We ran rev-vdW-DF2 on Bi1 Br5 Cd1 Cl1 In1 (space group No. 1) (remark: doubtful: it includes the strain energy of another functional's geometry) and found that its energy relative to the composition-weighted average of InCdBiCl6 and InCdBiBr6 in their P312 forms is 0.210 meV per atom.